## GaPdY (space group Pnma)
r2SCAN+rVV10 results
volume: 19.4 Å³/atom

## CGaV2 (space group P6_3/mmc)
DFT-r2SCAN results
volume: 11.8 Å³/atom

## La3AlS6 (space group Cmc21)
HSE06+D3 results
volume: 24.9 Å³/atom

## ZrTe4 (space group P4/mcc)
r2SCAN+rVV10 results
volume: 31.7 Å³/atom